First-principles data

DFT (r2SCAN) run on Pt2CuAl5 (Pm), +3% isotropic strain within the (010) plane finished: cell parameter a = 4.626 Å, b lattice parameter = 2.865 Å, unit cell dimension c = 9.090 Å, theoretical density = 8.318 g/cm^3, mean NN distance = 2.608 Å, minimum first-shell coordination distance d_min of Cu = 2.607 Å
DFT (r2SCAN) run on HfIrSi2 (Pmn21) (remark: doubtful: it includes the strain energy of another functional's geometry) finished: E_f = -0.7 eV per atom